ordered CaS0.5Se0.5 [P4/mmm, tetragonal]; DFT (PBEsol) (remark: without LO-TO splitting); maximum zone-center phonon frequency (no LO-TO splitting) 224 1/cm
Y4PdZn [P4/mmm]; DFT (PBEsol) (remark: without LO-TO splitting); maximum zone-center phonon frequency (no LO-TO splitting) 157 1/cm
Mo3Co3Al2 [R32, rhombohedral], under 8 GPa pressure; EAM (force field) (remark: without LO-TO splitting); maximum zone-center phonon frequency (no LO-TO splitting) 340 1/cm
Mg2LaAg [F-43m, cubic]; SevenNet-l3i5 (machine-learned potential) (remark: without LO-TO splitting); maximum zone-center phonon frequency (no LO-TO splitting) 201 1/cm
Cd4S2SeTe [I-4]; PET-MAD-S 1.6 (machine-learned potential) (remark: without LO-TO splitting); maximum zone-center phonon frequency (no LO-TO splitting) 268 1/cm
CsH2N [Cm, monoclinic], (100) biaxial strain, ε = +2%; HSE06 hybrid DFT (remark: without LO-TO splitting); maximum zone-center phonon frequency (no LO-TO splitting) 3477 1/cm
In2AlN2Sb [P3m1, trigonal]; DFT (PBEsol) (remark: without LO-TO splitting); maximum zone-center phonon frequency (no LO-TO splitting) 764 1/cm
MnP-type WP [Pnma], -2% biaxial strain in the (010) plane; DFT (PBEsol) (remark: without LO-TO splitting); maximum zone-center phonon frequency (no LO-TO splitting) 448 1/cm